First-principles data

1. NH2/H-terminated AlN(10-10) (one NH2 on each top-layer Al, one H on each top-layer N), adsorbed product of the step N-H* + N-Ta(NH2)4* → (N)2Ta(NH2)3* + NH3 (earlier: TaCl5 binds at N-H and loses Cl as HCl, then NH3 replaces the grafted group's Cl with NH2, releasing HCl (four times)), areal coverage of 1.08 per square nanometer: r2SCAN on r2SCAN+rVV10 geometries (remark: one NH2 had gained or lost an atom beforehand, which the equation doesn't show; the product may have lower forms) adsorbate-induced vacuum level shift relative to the adsorbate-free surface -0.71 eV
2. an O vacancy with added 2 F near the interface of amorphous HfO2 on amorphous Al2O3, 0.1 Å into the amorphous Al2O3 from interface 1: HSE06 (remark: one site in one model; the defect moves or rebonds away from this site; a lower structure may be missing; includes a wider rearrangement of the stack; its depth differs with its charge; not checked against measurements) energy required to remove 2 F as free atoms, with the charge staying at +2 5.92 eV, binding energy of 2 F relative to free atoms (positive = bound), with the Fermi level at the valence band maximum of amorphous HfO2 5.92 eV, E_bind(2 F) referenced to free atoms, positive for binding, at E_F = midgap of a-HfO2 8.78 eV
3. RhSi [Pnma], Sc migration by the vacancy mechanism, on Rh's site, paired with a vacancy of Rh, axes b < a < c: RPBE on r2SCAN geometries (remark: the same calculation in r2SCAN missed its lab check; an upper bound) Q at fixed vacancy concentration 2.37 eV
4. clean MgO(100) slab, C atom (bonded to 3 H and C; one of 8 alike) of intact adsorbed Ti(OiPr)4, areal coverage of 0.57 per square nanometer: PBEsol ΔSCF on r2SCAN+rVV10 geometries (remark: not checked against measurements) core-level C 1s binding-energy shift (relative to C bonded to 3 H and C in gaseous Ti(OiPr)4) -0.76 eV
5. rutile GeO2 [P42/mnm], Rh on Ge's site, charge +1, spin 1, about D2h symmetry, nucleus: Ge with 6 O at 1.85 to 1.90 Å, 3.47 Å from the atom with the most spin, mean of 4 alike: DD-PBE0 on HSE06 geometries C_Q(⁷³Ge) 15.8 MHz, net spin within the atom's Voronoi cell 0.000 electrons
6. HCHO adsorbed on the (111) face of rhodium already covered with 1.9 cyclopentadienyl ligands per square nanometer, cell cross-section 1.57 nm^2: rev-vdW-DF2 q_Bader(ads) -0.50 e, adsorption-induced work function shift Δφ -0.01 eV, highest harmonic wavenumber of the adsorbate 2951 cm^-1
7. rearranged form of amorphous HfO2 with F, then modified (added HF: 3.3 per nm²), recoil ejection of OH from the surface, OH with 3 O-Hf bonds to the surface given 8.114 eV of translational energy straight out along the normal, its O starting 3.07 Å under the highest atom, single run in a 1.19 nm² cell at 0 K: r2SCAN molecular dynamics (remark: a learned potential made the glass) magnetic moment enclosed by the atom-centred spheres of the OH at a simulation time of 5.74 fs 0.00 μ_B, magnetic moment enclosed by the atom-centred spheres of the OH at a simulation time of 12.19 fs 0.00 μ_B, magnetic moment enclosed by the atom-centred spheres of the OH at a simulation time of 18.68 fs 0.00 μ_B, magnetic moment enclosed by the atom-centred spheres of the OH at a simulation time of 29.12 fs 0.00 μ_B, magnetic moment enclosed by the atom-centred spheres of the OH at a simulation time of 42.58 fs 0.51 μ_B, magnetic moment enclosed by the atom-centred spheres of the OH at a simulation time of 58.92 fs 0.60 μ_B
8. V_Si close to the interface between nitrided SiO2 and the polar faces of 4H-SiC, 3.2 Å deep on the 4H-SiC side of interface 1, nitrided SiO2/Si-face 4H-SiC(0001): r2SCAN (remark: one site in one model; a metastable level in HSE06; the same calculation in HSE06 missed its lab check) -1/-2 CTL referenced to the 4H-SiC VBM 1.71 eV
9. the aqueous cleavage of the Si-N bond of Si(OSiH3)(NH2)2-NHSiH3 (a cluster model of silicon oxynitride) by H2PO4⁻, 3 further explicit waters, etchant at 1 mol/L, associative path: PBE0-D3(BJ)/SMD//B3LYP-D4 (remark: this method missed its lab check) ΔG(separated reactants → reactant complex) at 25 °C 5.8 kJ mol⁻¹, free energy of the Si–O bond-forming transition state TS1 relative to the isolated reactants at 25 °C 28.3 kJ mol⁻¹, Gibbs free energy of the first intermediate (adduct) relative to the separated reactants at 25 °C -25.7 kJ mol⁻¹, Gibbs free energy of the second transition state (H transfer) relative to the separated reactants at 25 °C -3.8 kJ mol⁻¹, Gibbs free energy of the second intermediate (adduct) relative to the separated reactants at 25 °C -12.0 kJ mol⁻¹, ΔG(separated reactants → Si-N cleavage TS3) at 25 °C 8.9 kJ mol⁻¹
10. NbSi2 [P6_222], diffusion of interstitial Pd: r2SCAN palladium Bader net charge in the minimum-energy state -2.21 e, μ(Pd) in the lowest-energy state 0 μ_B, defect relaxation volume in the ground state 24.1 Å3, shortest Pd–Si interatomic distance in the most stable configuration 2.21 Å, shortest Pd–Nb interatomic distance in the most stable configuration 2.73 Å
11. amorphous InGaZnO_x (In/Ga/Zn molar ratio 10/1/1), O atom (neighbours In at 2.12 Å (which has 5 O), In at 2.12 Å (4 O), In at 2.16 Å (5 O); 2.52 Å from the defect) at an O vacancy holding one H (charge +1; as H on metal; the missing O was bonded to 4 In; nearest metals In at 2.1 Å, In at 2.1 Å, In at 2.5 Å, In at 2.9 Å and Zn at 3.7 Å): HSE06 on r2SCAN geometries (remark: such values missed their lab check; a learned potential made the glass) C_Q(¹⁷O) 5.54 MHz, EFG tensor asymmetry 0.45
12. a-InGaZnO4, Zn atom (bonded to 4 O; 3.98 Å from the defect) at an O vacancy with one H 2.3 Å away (charge +1; as H on metal; the missing O was bonded to 1 In, 1 Ga and 2 Zn; the metals nearest to the vacant site are Ga at 2.0 Å, Zn at 2.2 Å, Zn at 2.4 Å, In at 3.0 Å and Ga at 3.1 Å): LAK on r2SCAN geometries (remark: such values missed their lab check; a learned potential made the glass) ⁶⁷Zn quadrupolar coupling constant C_Q 16.6 MHz
13. gaseous TeMePh, name: methyl(phenyl)tellurium: ωB97M-V//ωB97X-D3(BJ) (remark: not checked against measurements; the ion is at best metastable) EA_ad (anion is a loosely bound fragment complex) -0.01 eV, anion VDE (anion is a weakly bound complex of fragments) 2.12 eV
14. the aqueous cleavage of the Ge-Si bond of Ge(SiH3)2(OH)-SiH3 (a cluster model of SiGe) by water (helped by NH3), 3 further explicit waters, etchant at 1 mol/L, associative path: ωB97M-V/SMD//B3LYP-D4 (remark: this method missed its lab check) ΔG(separated reactants → reactant complex) at 25 °C 17.5 kJ mol⁻¹, Gibbs free energy of the first intermediate (adduct) relative to the separated reactants at 25 °C 49.9 kJ mol⁻¹, G(INT2) − G(separated reactants) at 25 °C (bond broken, new group on the center) 119.9 kJ mol⁻¹, ΔG(separated reactants → H-transfer TS3) at 25 °C 126.1 kJ mol⁻¹, relative Gibbs energy of the post-reaction complex (25 °C, separated reactants as zero) 3.6 kJ mol⁻¹
15. bare TiO2 anatase (101) surface, S atom (bonded to H and C, and to Ti of the surface) of intact adsorbed MeSH, areal coverage of 0.86 per square nanometer: PBEsol ΔSCF on r2SCAN+rVV10 geometries (remark: its lab check passed, but had no case like this) S 2p3/2 core ionization energy (relative to the vacuum level of the surface with no adsorbate, calibrated using one experimental peak) 169.21 eV
16. (101) facet of SiO2 (α-cristobalite) terminated by NH2 at an areal density of 4.9 nm⁻², band of the antisymmetric Si-C stretch of CH3 bonded to Si (mixed with the symmetric Si-N stretch of NH bonded to two Si; the higher in wavenumber of 2 such; one mode per cell) at the reacting site after the step N-H* + SiMe3(NMe2) → N-SiMe3* + HNMe2, supercell cross-section 1.6 nm²: r2SCAN+rVV10 (remark: not checked against measurements; one of several forms of this termination; the product may have lower forms) infrared intensity per cell for polarization perpendicular to the surface 0.0 km/mol
17. CuI [F-43m], [110] tensile deformation with full transverse and shear relaxation: r2SCAN ε_trans (⊥ load, ⊥ [001]) at ε_axial = +15% 1.8 %
18. shorted MIM capacitor with a wurtzite Al0.86Sc0.14N(0001) dielectric and Rh(111) electrodes, monodomain layer 8 cation planes thick, lower-fraction cation ordered into zigzag chains, abrupt junctions, fcc Rh strained to be commensurate with the layer, plane index rising toward the interface P points to: r2SCAN+rVV10 (remark: not checked against measurements) cation–anion polar displacement along the film normal in cation plane 7 0.57 Å, cation–anion polar displacement along the film normal in cation plane 8 0.60 Å
19. Ge(001)-(2×1) surface terminated with hydrogen except at the reaction site, band of the rock of SiH3 bonded to Ge (4 modes per cell) at the reacting site after the step Si2H6(g) → SiH3* + SiH3* (at the two atoms of one dimer (bare Ge and bare Ge)), supercell cross-section 2.6 nm²: rev-vdW-DF2 (remark: not checked against measurements; the product may have lower forms) infrared intensity per cell for polarization perpendicular to the surface 0.7 km/mol
20. gaseous Hf(NMe2)(OH), name: (dimethylamido)(hydroxo)hafnium: G0W0@ωB97X-D3(BJ)//ωB97X-D3(BJ) (remark: not checked against measurements) electron binding energy of occupied level 7, numbered downward from the highest with degenerate levels taken together 15.3 eV, electron binding energy of occupied level 8, numbered downward from the highest with degenerate levels taken together 15.7 eV, electron binding energy of occupied level 9, numbered downward from the highest with degenerate levels taken together 15.9 eV, electron binding energy of occupied level 10, numbered downward from the highest with degenerate levels taken together 16.9 eV, electron binding energy of occupied level 11, numbered downward from the highest with degenerate levels taken together 20.2 eV, electron binding energy of occupied level 12, numbered downward from the highest with degenerate levels taken together 23.1 eV
21. reaction of CH3C(O)OOH with GeF(OH)(GeH3)2 in water to give CH3COOH and GeF(OH)(GeH3)(OGeH3), un-ionized molecules at 1 M in pure water, without explicit solvation: PBE0-D3(BJ)/SMD//B3LYP-D4 (remark: checked against only a few measurements) ΔG of reaction (25 °C) -360.4 kJ mol⁻¹
22. a shorted capacitor of wurtzite ZnO (0001) between N-ended TiN(111) electrodes, 8 cation planes thick, rock-salt TiN strained to fit the film, single domain: RPBE on r2SCAN+rVV10 geometries (remark: not checked against measurements; an electrode reconstructed; an interface reacted; a band edge may be pinned at the Fermi level) out-of-plane internal field E_int in the film (positive if parallel to the polarization) -1.7 MV/cm
23. exchange reaction TiH3Cl(g) + SiH4(g) → TiH4(g) + SiH3Cl(g): ωB97M-V//ωB97X-D3(BJ) (remark: not checked against measurements; the saddle lies below the separated products) H(TS) − H(separated reactants) at 298 K on the singlet (S = 0) surface 93.0 kJ mol⁻¹
24. SiH2F-SiH3 + HF2⁻ + NH4⁺ (aqueous Si–Si cleavage, Si cluster model), 3 additional explicit water molecules, 1 M preassociated etchant, associative pathway: ωB97M-V/SMD//B3LYP-D4 (remark: this method missed its lab check; the change with temperature is unreliable) overall free-energy barrier ΔG‡ (80 °C, largest climb from the reactants or any earlier minimum) 81.0 kJ mol⁻¹, log10 of the Eyring rate constant per bond (s⁻¹) at 80 °C and 1 M preassociated etchant 0.9
25. reaction Co(EtCp)* + H* → Co* + EtCpH* on Co/Si-terminated CoSi2(110), EtCpH: 1-ethylcyclopentadiene: r2SCAN+rVV10//rev-vdW-DF2 (remark: the same calculation in rev-vdW-DF2 missed its lab check) energy barrier measured from the isolated adsorbed reactants 1.01 eV
26. rearranged OH-bearing amorphous Ta2O5 surface at an adsorbed HCl coverage of 6.3 nm⁻², 1.27 nm^2 surface supercell: r2SCAN+rVV10 (remark: a rebuilt layer, which a real surface needn't reach; one patch of a glass that a learned potential made; the starting surface has a lower form) avg. Bader partial charge, added H on 1 O 0.64 e, mean H-O bond length for added hydrogen bonded to 1 O 0.999 Å
27. InP, missing P atom complexed with a Se-on-P substitution (VP–SeP), charge +1, spin 1/2, about C1 symmetry, nucleus: Se with 4 In at 2.67 to 3.10 Å, part of the defect, 6.17 Å from the atom with the most spin: HSE06 (remark: this charge is never the stable one; the isotropic part lacks core polarization; in a test radical the isotropic part was over 25% off the all-electron value) selenium-77 hyperfine interaction tensor eigenvalue closest to zero 135 MHz, principal ⁷⁷Se hyperfine coupling constant (second largest in magnitude) 137 MHz, principal value of A(⁷⁷Se) with the largest magnitude 150 MHz
28. aluminum and chlorine co-doped monoclinic ZrO2 (P21/c) with cation-site and anion-site dopant fractions of 3.12% and 1.56% respectively, fully relaxed, single Zr31AlO63Cl SQS: PBEsol average clamped static dielectric constant 20.4, lowest eigenvalue of the clamped static dielectric tensor 17.0, intermediate principal component of the static permittivity tensor (clamped) 21.3, largest principal static dielectric constant at fixed strain 23.0
29. anatase TiO2 (I41/amd) with Cl on 0.781% of the O sites (4.6×10²⁰ cm⁻³), periodic array of neutral dopants, at the undoped r2SCAN lattice, site symmetry m, no spin-orbit coupling: r2SCAN (remark: the same calculation in HSE06 missed its lab check; another form is close in energy, and other methods may prefer it) m*_e,opt of the undoped host in the RBA at matched carrier density 0.771 m_e, unscreened plasma energy of the undoped host in the rigid-band approximation at the same electron concentration 0.904 eV
30. B(CH3)3 + CH3OH → B(CH3)2(OCH3) + CH4 (gas-phase protonolysis): PW6B95-D3(BJ)//ωB97X-D3(BJ) (remark: the same calculation in ωB97M-V missed its lab check on activation energies) H(TS) − H(separated reactants) at 298 K on the singlet (S = 0) surface 77.8 kJ mol⁻¹
31. polar orthorhombic (Pca21) ZrO2 with Sr on 3.12% of the cation sites and Mo on 3.12% of the cation sites, stress-free, one quasi-random Zr30SrMoO64 cell, uniform polarization reversal through the tetragonal structure: LDA (remark: not checked against measurements) switching barrier E_b 27.7 meV per formula unit, total energy change on polarization reversal with the dopant configuration frozen -6.7 meV per formula unit, half the switched polarization along c 55.7 μC/cm²
32. HfSiO4 [I41/amd], N on O's site, net spin 1 μB at charge +2 and 0 μB at charge +1, in a metastable form at charge +1: HSE06 + one-dimensional multiphonon theory (remark: one charge is never the lowest (negative U); the same atoms are lower as another defect; such values missed their lab check badly, and real capture can be far faster) hole-capture cross section of the +1 charge state at 300 K, direct multiphonon process 1.3e-18 cm², hole-capture cross section of the +1 charge state at 150 K, direct multiphonon process 9.5e-20 cm², hole-capture cross section of the +1 charge state at 450 K, direct multiphonon process 4.3e-18 cm², direct multiphonon hole capture coefficient at 300 K for the defect in charge state +1 8.2e-12 cm³/s, activation energy of the hole capture cross section near 300 K for charge state +1 0.08 eV